Simulation summary

HSE06 on r2SCAN geometries predicts that a Ga atom (bonded to 4 O; 2.69 Å from the defect) at interstitial H (charge +1; as a hydroxyl; nearest metals Ga at 2.4 Å, Ga at 2.5 Å, Ga at 2.6 Å, Ga at 2.6 Å and Ga at 2.7 Å) in non-crystalline Ga2O3 (remark: such values missed their lab check; a learned potential made the glass) has a quadrupole coupling C_Q of ⁷¹Ga of 12.0 MHz.
HSE06 on r2SCAN geometries predicts that an In atom (bonded to 6 O; 3.64 Å from the defect) at interstitial H (charge -1; as a hydroxyl; nearest metals Ga at 2.3 Å, In at 2.4 Å, In at 2.6 Å, Zn at 2.7 Å and In at 2.7 Å) in amorphous 4:1:1 indium-gallium-zinc oxide (remark: such values missed their lab check, which had only other elements; a learned potential made the glass; metals trap two of the electrons, and in HSE06 such forms are almost never as stable as charge +1) has a quadrupole coupling C_Q of ¹¹⁵In of 173 MHz.
ωB97M-V/SMD//B3LYP-D4 predicts that the aqueous-phase process Si(CH3)(OSiH3)3 + H3PO4 → CH4 + Si(OSiH3)3(OP(O)(OH)2) (1 M undissociated species in pure water, implicit solvent only) (remark: checked against only a few measurements) has a Gibbs energy of reaction at 25 °C of -88.2 kJ/mol and an electronic energy of reaction of -104.3 kJ/mol.
DFT-HSE06 predicts that Cd1 Pd1 in P4/mmm (relaxed using the r2SCAN functional) has a mean Fermi velocity of 14.1 ×10⁵ m/s.
rev-vdW-DF2 predicts that CH3C(CH2)(O)C(CH2)CH2 adsorbed on Ru(10-11) (remark: this method missed its lab check) has a formation energy (against CH4(g), H2O(g) and H2(g)) of 3.69 eV.
ωB97M-V without VV10//ωB97X-D3(BJ) gives gaseous BN (name: boron mononitride) a dipole moment of 2.21 D.
DFT-r2SCAN predicts that a Ga atom (bonded to 4 O; 3.74 Å from the defect) at an O vacancy (charge 0; the missing O was bonded to 2 In, 1 Ga and 1 Zn; nearest metals In at 1.4 Å, Ga at 1.6 Å, In at 2.5 Å, Zn at 2.6 Å and Ga at 3.7 Å) in amorphous 1:3:2 indium-gallium-zinc oxide (remark: not checked against measurements; a learned potential made the glass; with the core hole its sign may differ) has an initial-state Ga 1s binding-energy shift (relative to its element's mean in the defect-free film) of 0.46 eV and an initial-state Ga 1s binding-energy shift (relative to the same atom without the defect) of 0.12 eV.
r2SCAN+rVV10 predicts that lone ruthenium atom on a free-standing one-layer 1T-PtSe2 membrane with two Se vacancies, one in each face and as near each other as possible (remark: not checked against measurements; leaving the opening costs more) has a barrier to pass through the sheet from where it lands of 1.29 eV.
PBE0-D3(BJ)//ωB97X-D3(BJ) gives the MgCl⁻ + NCO channel of dissociative attachment to MgCl(NCO) in the gas phase (remark: not checked against measurements) a thermochemical threshold energy at 0 K of 3.06 eV.
PBEsol on HSE06 geometries gives N_{O}–N_{O} in baddeleyite-type HfO2 (charge +3, spin 1/2, on the O site with 3 Hf at a mean 2.08 Å and the O site with 3 Hf at a mean 2.08 Å, about C1 symmetry, nucleus: N with 1 N at 1.18 Å and 3 Hf at 2.33 to 2.84 Å, part of the defect and with the most spin, mean of 2 alike) an isotropic ¹⁴N hyperfine coupling a of 2.48 MHz, an axial ¹⁴N hyperfine coupling b (A∥ = a + 2b) of 19.2 MHz, a quadrupole coupling eQVzz/h of ¹⁴N of 3.56 MHz and a net spin on the atom (in its Voronoi cell) of 0.366 electrons.
B2GP-PLYP-D3(BJ)//ωB97X-D3(BJ) predicts that dissociative electron capture by Sc(SiH3)3 in the gas phase giving Sc(SiH3)2 + SiH3⁻ (remark: not checked against measurements) has a thermochemical threshold energy at 0 K of 1.06 eV.
ωB97M-V/SMD//B3LYP-D4 gives the first transition state in the aqueous cleavage of the Si-O bond of Si(OH)2(O⁻)-OSiH3 (a cluster model of SiO2 in an alkali) by water (3 further explicit waters, in pure water, associative path; at this point: Si-O forms) a Si-O Wiberg bond order (bond to the leaving group) of 0.64, an intrinsic atomic orbital charge on the central Si of 1.89 e, an intrinsic atomic orbital charge on the leaving O of -1.04 e and a Si-O Wiberg bond order (forming bond) of 0.20.
rev-vdW-DF2 gives an AbA BcB CaC AbA homostructure of 4 WS2 monolayers (stacking listed bottom to top, anions in uppercase, symmetric dual-gate doping, electronic temperature 300 K, fixed atomic positions) (remark: not checked against measurements) a share of the carriers on layer 3 from the bottom with 1×10¹³ electrons per cm² of 0.23, a share of the carriers on layer 4 from the bottom with 1×10¹³ electrons per cm² of 0.08, a share of the carriers on layer 1 from the bottom with 3×10¹³ electrons per cm² of 0.32, a share of the carriers on layer 2 from the bottom with 3×10¹³ electrons per cm² of 0.29, a share of the carriers on layer 3 from the bottom with 3×10¹³ electrons per cm² of 0.23 and a share of the carriers on layer 4 from the bottom with 3×10¹³ electrons per cm² of 0.16.
r2SCAN+rVV10 gives B1-phase GaN with Ca occupying 4.17% and Ta occupying 2.08% of cation sites (no applied stress, one SQS realization with cell contents Ga45Ca2TaN48) a volume per cation site of 19.15 Å³.
DFT-PBEsol gives Re_2/ML-WSe2 (ML = monolayer) (most stable structure located, not reacted with the substrate) (remark: the same calculation in r2SCAN+rVV10 missed its lab check; rests on an intact structure that is metastable against reacting with the surface) a binding energy per atom against isolated adatoms (positive if bound) of 1.93 eV, an energy to detach one atom as an isolated adatom of 3.86 eV, an energy per atom relative to the bulk metal of 5.34 eV and a binding energy per atom against free atoms (positive if bound) of 3.44 eV.
HSE06-D3(BJ)//r2SCAN+rVV10 gives the etch reaction NiO(s) + 2 H(Me2amd)(g) → Ni(Me2amd)2(g) + H2O(g) (Me2amd = N,N'-dimethylacetamidinate) of bulk NiO in Fm-3m (remark: only r2SCAN+rVV10 has a lab check's verdict) an overall reaction energy per atom removed of 1.50 eV.